Computed values

With MACE-MPA-0 (machine-learned potential), we obtain for CuGeBi2 in I-42d an elastic constant C44 of 4.59 GPa, a Poisson's ratio (Hill average) of 0.448, a longitudinal speed of sound in a polycrystal of 2.571 km/s, a transverse speed of sound in a polycrystal of 0.792 km/s and an elastic Debye temperature of 86.07 K.
Calculations on monoclinic C10H24N2O4 in No. 12 with LDA yield a hole mass (harmonic mean over directions) of 3.924 m_e.
With r2SCAN, we obtain for Fe7Al2 in P-3m1 a formation energy of -0.17 eV per atom.
With WC, we obtain for HfSiC2 in P63mc a mean electron effective mass of 0.48 electron masses.
Calculations on TaCo4Cu in F-43m (+4.5% biaxial strain in the (001) plane) with PET-OMat-S (machine-learned potential) yield an energy relative to the unstrained cell of 35.94 meV/atom and a mean in-plane stress, positive in tension of 10.04 GPa.
With EAM (force field), we obtain for Cu5Al4 in I4/mmm (remark: without LO-TO splitting) a highest zone-center phonon frequency of 329 cm⁻¹.
Calculations on hexagonal CsSnSb in No. 186 with vdW-DF-C09 yield an elastic Debye temperature of 158.4 K.
With HSE06, we obtain for cubic Ta3Sn in No. 223 a formation energy of -0.13 eV per atom.
With r2SCAN, we obtain for cubic Ag3TlZrS4 in No. 215 (+1% biaxial strain in the (001) plane, other dimensions held) a hole mass (harmonic mean over directions) of 0.830 m_e, an energy relative to the unstrained cell of 1.245 meV/atom and a mean in-plane stress, positive in tension of 0.788 GPa.
With LDA, we obtain for CsCl-type TaRu (at 1.5 GPa) a density of states within about 0.2 eV of the Fermi level of 1.480 states/eV per atom and a mean Fermi velocity of 3.630 10⁵ m/s.
Calculations on cubic ordered Mg0.25Zn0.75S in No. 215 with r2SCAN+SOC yield a volume of 20.3 Å³ per atom.
Calculations on tetragonal Hf3NiRh2 in No. 123 with r2SCAN yield a formation energy of -0.73 eV per atom.
Calculations on monoclinic ordered CuGaSe0.25S0.25Te1.5 in No. 6 with BEEF-vdW yield a density of states within about 0.4 eV of the Fermi level of 0.429 states/eV per atom.
Calculations on tetragonal Ir8Si in No. 139 with HSE06 yield a formation energy of -0.02 eV per atom.
With PBEsol, we obtain for tetragonal Pd2CuIn in No. 123 (+1% biaxial strain in the (110) plane) a density of states within about 0.2 eV of the Fermi level of 0.214 states/eV per atom, an energy relative to the unstrained cell of 2.468 meV/atom and a mean in-plane stress, positive in tension of 2.554 GPa.
With LDA, we obtain for triclinic C4H10Br2CuN10 in No. 2 (at 8 GPa) a net magnetic moment of 0.04 μB per atom.